Calculated properties

r2SCAN+rVV10+SOC gives a V_Ru^× center in zirconium ruthenium germanide Zr2RuGe2 (space group P4/mbm) (30-atom simulation cell, with respect to the elemental phases) (remark: doubtful: it includes the strain energy of another functional's geometry) an energy of formation of 2.35 eV.

r2SCAN gives a Li_i^× center in TaSi3C4 (space group Amm2) (supercell of 32 atoms) a largest host-atom relaxation distance of 0.222 Å.